Formula	System	Theory	Remark	d_min(Al-Ir) at the Al solute [Å]	Atoms-in-molecules (AIM) charge of the Al solute atom [e]	Voronoi volume of the Al solute [Å³]
Al at the coincidence interface between Ir(111) and bcc Ta(110)	most stable site, one solute atom per 0.77 nm², matched at 6:5 surface cells, rotated by 19.5°, Ta strained by 0.8% and -1.3%	r2SCAN meta-GGA	an idealized interface, with no sites tried inside the Ta	2.64	2.29	14.2